Calculated properties

We ran r²SCAN on orthorhombic Ca2MgSe3 (Immm) (remark: doubtful) and found that its mean electron mass is 0.42 electron masses.